Computed values

When cleavage of the PH(CF3)–H bond in gas-phase PH2(CF3) is calculated with B2GP-PLYP-D3(BJ)//ωB97X-D3(BJ) (remark: not checked against measurements), the bond dissociation energy (BDE) at 0 K is 3.41 eV.